When Ba4GeBr10 (I4/m) is calculated with DFT-PBEsol, the volume is 34.8 Å³ per atom.
We ran EAM (force field) on Pt6AgAu (P4/mmm) ((001) plane strained biaxially by -1.5%) and found that its volume is 15.2 Å³ per atom.
When Pd3S (Cmcm) ((010) plane strained biaxially by -2%) is calculated with MACE-MPA-0 (machine-learned potential), the volume is 15.7 Å³ per atom.
We ran PET-MAD-S 1.6 (machine-learned potential) on KRbSe2O8F2 (P1) (-1% biaxial strain in the (010) plane) and found that its volume is 15.9 Å³ per atom.